Computed values

According to r2SCAN+rVV10, a free-standing HfO<sub>2</sub> slab (parent phase: polar orthorhombic Pca21, orientation: (110), cation layers: 8) (polarization along c, H<sub>2</sub>O adsorbed on both sides, 5 per side per 36 Å² surface cell) (remark: not checked against measurements; some molecules are loosely bound and turn easily; sensitive to the arrangement of H; the k-mesh can miss a band edge) has a depth of the bulk conduction band minimum below the higher of the two surface vacuum levels of 0.91 eV and a bulk-referenced electron affinity (lower-vacuum-level side) of 0.72 eV.